Calculated properties

crystal & system & functional & remark & E − E(bulk P42/mnm rutile + free HF) at 0 K [meV per cation] \\
\hline
a free-standing (100) film of 6 cation layers cut from rutile (P42/mnm) TiO2 & 2×2 cell, with 5 HF taken up on each face per 54 Å² cell & LDA on r2SCAN+rVV10 geometries & not checked against measurements; these methods wrongly put other TiO2 phases below rutile & -340.5 \\